formula	case	method	remark	result
amorphous-phase Al3O3N	reaction Al-O + H2 → Al-H + H-O of one molecule with one Al-O bond, at one 1.79 Å bond picked as typical, with the attacked Al bonded to 2 O and 2 N, and the leaving O to 3 Al at angles of 119° and 139° to the bond, in the product	r2SCAN+rVV10	a learned potential made the glass; other bonds change too; the attacked bond doesn't fully break	Al–O distance (attacked atom to leaving atom) 2.22 Å; interatomic distance from the attacked Al center to the attacking H of the reacting molecule 1.64 Å; distance between the molecule's attacking and transferred hydrogen atoms 2.50 Å; O(leaving)–H(transferred) distance 0.99 Å
a-In-Zn-O (cation ratio In:Zn = 5:1)	O atom (neighbours Zn at 1.95 Å (which has 4 O), In at 2.06 Å (5 O), In at 2.13 Å (6 O)), melt-quench model no. 2, without defects, 1 eV smearing, energy calibration from the experimental ZnO peak position	r2SCAN with half a core hole	not checked against measurements; a learned potential made the glass	cross section at the 1st of 4 maxima in the O K-edge NEXAFS spectrum 0.77 Mb; σ_abs at O K-edge peak 2 of 4 0.85 Mb; maximum cross-section of the 3rd of 4 peaks in the O K-edge absorption spectrum 0.93 Mb; absolute height of the 4th of 4 oxygen K-edge XAS peaks 0.53 Mb
a-In-Zn-O (cation ratio In:Zn = 1:2)	O atom (neighbours Zn at 1.89 Å (which has 5 O), Zn at 1.98 Å (2 O), Zn at 2.01 Å (5 O), In at 2.16 Å (6 O); 3.8 Å from the defect) at an O vacancy holding one H (charge -1; as H on metal; the missing O was bonded to 5 Zn; nearest metals Zn at 1.8 Å, Zn at 1.9 Å, Zn at 2.1 Å, Zn at 2.2 Å and Zn at 2.3 Å)	r²SCAN	not checked against measurements; a learned potential made the glass; it may ionize in a larger cell; metals trap two of the electrons, and in HSE06 such forms are almost never as stable as charge +1; without the cell's charged background, about 0.2 eV higher per unit of positive charge; with the core hole its sign may differ	initial-state chemical shift of the O 1s binding energy from its mean in the defect-free film -0.34 eV; initial-state O 1s core-level binding energy shift relative to the same atom in the defect-free structure -0.26 eV
reaction SiH2I2* → SiH2I* + I* on Si-terminated C54-TiSi2(111) precovered with 3.9 (Cp) per nm²	1.82 nm² of surface per periodic cell	r2SCAN+rVV10//rev-vdW-DF2	the same calculation in rev-vdW-DF2 missed its lab check on clean surfaces' barriers; the layer has a lower arrangement that the search missed; the barrier may be far too high, as the top wasn't joined to the reactant; any barrier to entering the layer is left out; no saddle, as the path falls straight to the products	Ea,app along the proposed path (gas-phase reactant as reference) 0.34 eV